Computed values

Crystal & Space group & Method & Computed direct bandgap Eg,dir (G0W0 with SOC) [eV] & Computed G0W0+SOC direct–fundamental gap difference [eV] \\
\hline
Zn2Ge2As3P & C2 & G0W0@r2SCAN (with r2SCAN's spin-orbit coupling added) & 1.31 & 0.00 \\
BiZnO3 & #146 & G0W0@r2SCAN (with r2SCAN's spin-orbit coupling added) & 2.26 & 0.72 \\
Ag2BeSiTe4 & #82 & G0W0@r2SCAN (with r2SCAN's spin-orbit coupling added) & 1.87 & 0.13 \\
YInTe3 & #40 & G0W0@r2SCAN (with r2SCAN's spin-orbit coupling added) & 1.69 & 0.09 \\
Ga2GeSe & #122 & G0W0@r2SCAN (with r2SCAN's spin-orbit coupling added) & 1.15 & 0.00 \\
AgCd2AlSe4 & #121 & G0W0@r2SCAN (with r2SCAN's spin-orbit coupling added) & 2.01 & 0.00 \\
Na4WO5 & #2 & G0W0@r2SCAN (with r2SCAN's spin-orbit coupling added) & 5.92 & 0.00 \\
LiIn3As2S2 & #115 & G0W0@r2SCAN (with r2SCAN's spin-orbit coupling added) & 1.24 & 0.00 \\
PbIBr2 & #12 & G0W0@r2SCAN (with r2SCAN's spin-orbit coupling added) & 3.22 & 0.07 \\
Ag2BeGeSe4 & #121 & G0W0@r2SCAN (with r2SCAN's spin-orbit coupling added) & 0.85 & 0.00 \\
Mg5Te4Se & #156 & G0W0@r2SCAN (with r2SCAN's spin-orbit coupling added) & 3.35 & 0.00 \\
AgInTe2 & #115 & G0W0@r2SCAN (with r2SCAN's spin-orbit coupling added) & 0.47 & 0.00 \\